Calculations on a substitutional potassium impurity in diamond (C) with HSE06 yield a r$_{min}$(K–C), charge state q = -2 of 1.91 angstrom and a magnitude of the K displacement from its lattice site for defect charge -2 of 0.35 angstrom.